Task: estimate the LDA result for 10H-ZnS (P63mc).
Answer: theoretical VBM–CBM gap 2.07 eV
When ZnS (phase not stated) is measured, the band gap is 3.6 eV (bulk).

Task: estimate the r2SCAN result for ordered In0.5Al0.25Ga0.25Se (P1) (under biaxial strain of +1.6% in the (001) plane) (remark: doubtful: this method may have relaxed the cell to another structure than the given one).
Answer: static dielectric constant ε0 23.3

Q: What does RS-DDH give for RbHS (rubidium hydrogen sulfide) (Cmcm) (under biaxial strain of -2% in the (001) plane)?
A: The theoretical VBM–CBM gap is 5.62 eV.

Q: What does r2SCAN give for GaZn2CaSi (I-4m2) (constrained to the CaZn2AlSi lattice)?
A: The intrinsic resistivity at 300 K is 12.9 μΩ cm.

Task: estimate the PET-OMAD-S (machine-learned potential) result for PbSnMo2O8 (P21).
Answer: arithmetic mean of the Voigt and Reuss shear moduli 14.86 GPa, VRH-averaged elastic modulus E 35.06 GPa, ω_max(Γ) of the simulation cell 905.9 1/cm, energy of mixing ΔE_mix (reference states: MoSnO4 and MoPbO4, both in space group P213) -0.729 meV per atom, isotropic Poisson ratio (VRH) 0.179 and longitudinal wave velocity of the polycrystalline aggregate 2.635 km/s

Task: estimate the PET-OMAD-S (machine-learned potential) result for L10 CuAu (P4/mmm) (+1% strain applied along the [100] axis).
Answer: lowest optical-branch frequency at the BZ center (negative for an imaginary mode) 145.4 1/cm

Task: estimate the HSE06 result for BeCaSbH (P3m1).
Answer: theoretical VBM–CBM gap 1.87 eV

Task: estimate the PET-OMAD-S (machine-learned potential) result for ordered Mg0.25Cd0.25Zn0.5Te0.5S0.5 (P2).
Answer: vt (polycrystal) 2.026 km/s and Debye characteristic temperature from elastic data 229.2 K

Task: estimate the PBEsol result for ZnIrNb (P-62m).
Answer: c33 325.0 GPa, c44 60.06 GPa, isotropic Poisson ratio (VRH) 0.342, longitudinal wave velocity of the polycrystalline aggregate 5.070 km/s, vt (polycrystal) 2.482 km/s and Debye characteristic temperature from elastic data 336.8 K

Task: estimate the PET-OMat-S (machine-learned potential) result for GaCuNi2 (I4/mmm) (remark: without LO-TO splitting).
Answer: highest Γ-point phonon frequency 265 1/cm

Q: What does r2SCAN give for ZrAl (P-3m1)?
A: The c-axis ρe-ph at 300 K is 177.4 μΩ cm and the electronic mean free path at T = 300 K is 2.733 nm.
When ZrAl (Cmcm) is measured, the resistivity is 105 μΩ cm (293 K).

Task: estimate the SevenNet-0 (machine-learned potential) result for PtCuAgSb (F-43m) (remark: without LO-TO splitting).
Answer: highest Γ-point phonon frequency 120 1/cm